Computed values

BaPb3S4 (Cmmm) (+0.8% uniaxial strain along [010]) was studied in PET-MAD-S 1.6 (machine-learned potential), where its energy relative to the unstrained cell equals 0.609 meV/atom and its uniaxial stress, positive in tension equals 0.874 GPa.
L10 titanium monoaluminide (-3% uniaxial deformation along [001], cell otherwise fixed) was studied in EAM (force field), where its energy relative to the unstrained cell equals 10.18 meV/atom and its uniaxial stress, positive in tension equals -6.553 GPa.
monoclinic AlB2N3 (Cm) (-3% uniaxial deformation along [100], cell otherwise fixed) was studied in r²SCAN+rVV10, where its energy relative to the unstrained cell equals 7.079 meV/atom and its uniaxial stress, positive in tension equals -8.540 GPa.
Within PET-MAD-S 1.6 (machine-learned potential), RbKAu2SeS (Amm2) (+1% biaxial strain in the (001) plane, other dimensions held) is found to have an energy relative to the unstrained cell of 0.685 meV/atom and a mean in-plane stress, positive in tension of 0.347 GPa.
Within PBEsol, orthorhombic Ag2CdSiS4 (Pmn2_1) ((010)-plane biaxial strain: +2.4%, cell clamped out of plane) is found to have an energy relative to the unstrained cell of 10.75 meV/atom and a mean in-plane stress, positive in tension of 3.182 GPa.
Within SevenNet-0 (machine-learned potential), tetragonal Ba2V2Se2OF2 (I4/mmm) (+1.5% [100] uniaxial strain) (remark: not the ground state) is found to have an energy relative to the unstrained cell of 0.917 meV/atom and a uniaxial stress, positive in tension of 0.948 GPa.
D022 VPt3 (I4/mmm) (+1% biaxial strain in the (100) plane) was studied in MEAM (force field), where its energy relative to the unstrained cell equals 2.934 meV/atom and its mean in-plane stress, positive in tension equals 3.183 GPa.
cubic boron monoarsenide (F-43m) (+1.6% uniaxial deformation along [110], cell otherwise fixed) was studied in PBEsol, where its energy relative to the unstrained cell equals 3.363 meV/atom and its uniaxial stress, positive in tension equals 4.945 GPa.
orthorhombic YTeBr (Pmmn) (+2% equibiaxial strain in (001)) was studied in r²SCAN+rVV10, where its energy relative to the unstrained cell equals 7.399 meV/atom and its mean in-plane stress, positive in tension equals 1.665 GPa.
Within r2SCAN, anatase (titanium(IV) oxide) (+1.5% [100] uniaxial strain) is found to have an energy relative to the unstrained cell of 1.921 meV/atom and a uniaxial stress, positive in tension of 3.614 GPa.
Within MACE-MPA-0 (machine-learned potential), hexagonal vanadium(II) selenide (P6_3/mmc) (+1% [0001] uniaxial strain) (remark: not the ground state) is found to have an energy relative to the unstrained cell of 0.304 meV/atom and a uniaxial stress, positive in tension of 0.551 GPa.
tetragonal ordered Sn0.5Ge0.5S2 (I-4) (+1.5% equibiaxial strain in (100)) was studied in r2SCAN, where its energy relative to the unstrained cell equals 1.732 meV/atom and its mean in-plane stress, positive in tension equals 0.685 GPa.